Calculated properties

ωB97X run on Rb2K2Na4Se3S (space group I4mm) (remark: doubtful: it includes the strain energy of another functional's geometry) finished: energy of mixing from RbKNa2Se2 and RbKNa2S2 in the P4mm structure = 4.106 meV/atom
optB88-vdW run on RbKNa2SeS (space group Imm2) (remark: doubtful: it includes the strain energy of another functional's geometry) finished: energy of mixing from RbKNa2Se2 and RbKNa2S2 in the P4mm structure = 5.110 meV/atom